| compound | case | method | remark | result |
|---|---|---|---|---|
| Br-atom loss on electron ionization of gaseous RhBr$_{3}$ (products: RhBr$_{2}$⁺ + Br + 2 e⁻) | - | PBE0-D3(BJ)//ωB97X-D3(BJ) | not checked against measurements; a ground state's spin is unsure | thermochemical reaction threshold ΔE(0 K) 11.26 eV |
| InF$_{3}$(01-12) slab | ligand transfer F* + SiCl4 → Cl* + SiFCl3, which hands Cl to a top In atom (originally bonded to 6 F), 1.17 nm² surface cell | rev-vdW-DF2//r²SCAN+rVV10 | not checked against measurements | pre-reaction adsorption energy, negative for a bound state -0.34 eV; overall reaction energy, separated reactants to separated products -0.83 eV; reaction energy before product desorption, relative to the separated reactants -0.91 eV; energy change on desorption of the gaseous product 0.08 eV |